Crystal  Symmetry  Method  Average nearest-neighbor distance at the 8-coordinate Sc site [angstrom]
ScTaO4  C2/c  PBE  2.269